Computed values

1. the reactant complex of the gas-phase protolysis Al(CH3)(NH2)Cl + NH3 → Al(NH2)2Cl + CH4, singlet: ωB97X-D3(BJ) r(H–C) for the bond made in the reaction 3.32 Å, Mayer bond index of the H-C bond that the reaction creates 0.00
2. transition state of the gas-phase protolysis Si(CH3)(N(CH3)2)(OCH3)2 + CH3OH → Si(N(CH3)2)(OCH3)3 + CH4, S = 0 pathway: ωB97X-D3(BJ) r(H–C) for the bond being formed 1.37 Å, forming-bond H-C Mayer BO 0.44